According to PBEsol, ScCoNiB<sub>2</sub> [#119] has a DOS near E<sub>F</sub> (about ±0.2 eV) of 0.404 states/eV per atom, a G<sub>H</sub> of 151.6 GPa, an aggregate Young's modulus Y (VRH) of 371.0 GPa, a single-crystal elastic constant C11 of 379.5 GPa, a single-crystal elastic constant C12 of 175.1 GPa and a single-crystal elastic constant C13 of 133.1 GPa.
According to LAK, CaCu5-type SrPt<sub>5</sub> (biaxially strained by -1.2% in the (10-10) plane) has a DOS near E<sub>F</sub> (about ±0.2 eV) of 0.538 states/eV per atom.
At the PBEsol level, NbIrRhPt [#47] shows a DOS near E<sub>F</sub> (about ±0.2 eV) of 0.602 states/eV per atom, a Fermi velocity averaged over the Fermi surface of 4.183 10⁵ m/s, a G<sub>H</sub> of 167.5 GPa, an aggregate Young's modulus Y (VRH) of 424.8 GPa, a directionally averaged bare plasma frequency of 4.959 eV and an orientation-averaged ρλ product of 10.06 10⁻¹⁶ Ω m².
At the PBEsol level, YCuPdIn [#216] shows a DOS near E<sub>F</sub> (about ±0.2 eV) of 0.580 states/eV per atom, a Fermi velocity averaged over the Fermi surface of 5.537 10⁵ m/s, a G<sub>H</sub> of 28.78 GPa, an aggregate Young's modulus Y (VRH) of 79.22 GPa, a single-crystal elastic constant C11 of 140.6 GPa and a single-crystal elastic constant C12 of 90.06 GPa.